compound; space group; functional; result; measured
chalcopyrite-type BeSiP2; -; r2SCAN; "ρ 2.46 g/cc; ΔE vs. competing phases -153 meV/atom; atomisation energy per atom 4.27 eV per atom"; -
Ta2Fe2SnTe; P-4m2; r2SCAN+rVV10; "ρ 11.63 g/cc; ΔE vs. competing phases 96 meV/atom; atomisation energy per atom 5.51 eV per atom"; -
Zr4TiN5; I4/m, #87; r2SCAN; "ρ 6.91 g/cc; ΔE vs. competing phases 49 meV/atom; atomisation energy per atom 7.04 eV per atom; total DOS at the Fermi energy 0.37 per eV per atom"; -
Ti2N2F; I4/mmm, #139; r2SCAN; "ρ 4.51 g/cc; ΔE vs. competing phases -27 meV/atom; atomisation energy per atom 6.29 eV per atom; total DOS at the Fermi energy 0.39 per eV per atom"; -
SrNd2B15H2; I4/mmm; r2SCAN; "ρ 4.43 g/cc; ΔE vs. competing phases 37 meV/atom; total DOS at the Fermi energy 0.09 per eV per atom"; -
Sr4Re6O19; P-3m1, #164; r2SCAN; "ρ 7.08 g/cc; ΔE vs. competing phases 115 meV/atom; atomisation energy per atom 5.78 eV per atom; total DOS at the Fermi energy 0.17 per eV per atom"; -
BaSrMg2Zn2P4; P-3m1, #164; r2SCAN+rVV10; "ρ 3.91 g/cc; ΔE vs. competing phases 24 meV/atom; atomisation energy per atom 3.52 eV per atom"; -
Co4GaAl3; Im-3m; r2SCAN; "ρ 7.00 g/cc; ΔE vs. competing phases 2 meV/atom; atomisation energy per atom 4.51 eV per atom; total DOS at the Fermi energy 0.20 per eV per atom"; -
Pd6Zn5; I4/mmm; r2SCAN; "ρ 10.40 g/cc; ΔE vs. competing phases 0 meV/atom; atomisation energy per atom 3.47 eV per atom; total DOS at the Fermi energy 0.23 per eV per atom"; -
K2Cu3S2Cl; R-3m, #166; r2SCAN+rVV10; "ρ 3.15 g/cc; ΔE vs. competing phases 42 meV/atom; atomisation energy per atom 3.68 eV per atom"; -
Ir6Zn2B; Fm-3m; r2SCAN; "ρ 17.53 g/cc; ΔE vs. competing phases 116 meV/atom; atomisation energy per atom 5.82 eV per atom; total DOS at the Fermi energy 0.69 per eV per atom"; -
ScIr3B; Pm-3m, #221; r2SCAN+rVV10; "ρ 15.17 g/cc; atomisation energy per atom 7.34 eV per atom; total DOS at the Fermi energy 0.41 per eV per atom"; -
W2GeSi3; P4mm, #99; r2SCAN; "ρ 10.50 g/cc; ΔE vs. competing phases 50 meV/atom; atomisation energy per atom 5.82 eV per atom; total DOS at the Fermi energy 0.07 per eV per atom"; -
AgCu2Sc3TeSe5; P31m, #157; r2SCAN; "ρ 5.42 g/cc; ΔE vs. competing phases 107 meV/atom; atomisation energy per atom 4.30 eV per atom"; -
In4Se5; I4/m, #87; r2SCAN; "ρ 6.20 g/cc; ΔE vs. competing phases 78 meV/atom; atomisation energy per atom 3.08 eV per atom; total DOS at the Fermi energy 0.20 per eV per atom"; -
Cs3AgAl4O8; Pca21, #29; r2SCAN; "ρ 4.71 g/cc; ΔE vs. competing phases 73 meV/atom; atomisation energy per atom 5.18 eV per atom"; -
Be6SiO8; Pmn21, #31; r2SCAN; "ρ 3.04 g/cc; ΔE vs. competing phases 47 meV/atom; atomisation energy per atom 6.29 eV per atom"; -
KCdInSb2; Pnma, #62; rev-vdW-DF2; "ρ 4.96 g/cc; ΔE vs. competing phases 27 meV/atom; total DOS at the Fermi energy 0.05 per eV per atom"; -
ZrNb3; Fm-3m, #225; r2SCAN; "ρ 8.07 g/cc; ΔE vs. competing phases 94 meV/atom; atomisation energy per atom 6.15 eV per atom; total DOS at the Fermi energy 1.74 per eV per atom"; -
Al2SeO6; P321; r2SCAN; "ρ 4.75 g/cc; ΔE vs. competing phases 29 meV/atom; atomisation energy per atom 5.06 eV per atom"; -
epsilon-TiO; -; PBEsol; "ρ 5.27 g/cc; ΔE vs. competing phases -73 meV/atom; total DOS at the Fermi energy 0.11 per eV per atom"; TiO (phase not stated): density = 4.93 g/cm³
Pb2MgS3; P4/mmm; r2SCAN+rVV10; "ρ 6.21 g/cc; atomisation energy per atom 3.77 eV per atom"; -
rock-salt MgSe; Fm-3m; r2SCAN; "ρ 4.18 g/cc; ΔE vs. competing phases 11 meV/atom; atomisation energy per atom 3.58 eV per atom"; "density = 4.21 g/cm³ (rock salt); MgSe (phase not stated): cohesive energy = 662 kJ/mol, or 3.43 eV per atom (heats of formation)"
KPt2S3; R-3m, #166; r2SCAN+rVV10; "ρ 6.46 g/cc; ΔE vs. competing phases -33 meV/atom; atomisation energy per atom 4.51 eV per atom"; KPt2S3 (phase not stated): density = 6.44 g/cm³ (288 K)
Mg5Ga6O14; P-1, #2; r2SCAN; "ρ 5.08 g/cc; ΔE vs. competing phases 36 meV/atom; atomisation energy per atom 5.06 eV per atom"; -
LiZr3TaN6; C2; r2SCAN; "ρ 6.65 g/cc; ΔE vs. competing phases 23 meV/atom; atomisation energy per atom 6.63 eV per atom"; -
Sc2Zr3Sb3; P63/mcm; r2SCAN; "ρ 6.78 g/cc; atomisation energy per atom 4.90 eV per atom; total DOS at the Fermi energy 0.809 per eV per atom"; -
ScGaAs2; Cmc21, #36; r2SCAN; "ρ 5.00 g/cc; ΔE vs. competing phases 252 meV/atom; atomisation energy per atom 3.92 eV per atom"; -
CaC6; Cmmm, #65; r2SCAN; "ρ 2.71 g/cc; ΔE vs. competing phases 94 meV/atom; atomisation energy per atom 6.83 eV per atom; total DOS at the Fermi energy 0.08 per eV per atom"; -
Na2PdSe2; Cmc21, #36; vdW-DF-cx; "ρ 4.57 g/cc; ΔE vs. competing phases -33 meV/atom"; -
ScTi6B4N5; R3m; PBEsol; "ρ 5.06 g/cc; ΔE vs. competing phases 19 meV/atom; total DOS at the Fermi energy 0.26 per eV per atom"; -
CsHgGaTe3; C2/c, #15; r2SCAN; "ρ 5.59 g/cc; ΔE vs. competing phases 6 meV/atom; atomisation energy per atom 2.46 eV per atom"; -